{"formula": "B2 Mo0.5W0.5", "xc": "GGA-PBEsol", "density of states within about 0.4 eV of the Fermi energy [states/eV per atom]": 0.529, "Hill shear modulus [GPa]": 144.0, "VRH Young's modulus [GPa]": 373.2, "max. Γ phonon freq. (computed cell) [cm⁻¹]": 242.4, "enthalpy of mixing ΔH_mix with respect to pure Im-3m molybdenum and Im-3m tungsten [meV/atom]": -11.41, "Poisson's ratio (Voigt–Reuss–Hill average)": 0.296}
{"formula": "MoWN", "sg": "I41md", "xc": "GGA-PBE", "density of states within about 0.2 eV of the Fermi energy [states/eV per atom]": 0.632}